Simulation summary

## tantalum (Ta) [Im-3m, No. 229], (110) face, d_slab = 18.8 Å
DFT-r2SCAN results
remark: doubtful: it includes the strain energy of another functional's geometry
E_surf: 2.53 J m⁻²
measured: Ta (bcc, Im-3m): mean surface energy = 2.9 J/m² (value for 0 K)

## LaIn3 [Pm-3m, No. 221], (111) face, d_slab = 8.2 Å
SevenNet-l3i5 (machine-learned potential) results
E_surf: 0.46 J m⁻²

## L10 NiCu [P4/mmm, No. 123], (110) face, d_slab = 7.0 Å
SevenNet-0 (machine-learned potential) results
E_surf: 1.70 J m⁻²

## orthorhombic lanthanum rhodate, (001) face, d_slab = 5.4 Å
DFT-PBEsol results
E_surf: 1.35 J m⁻²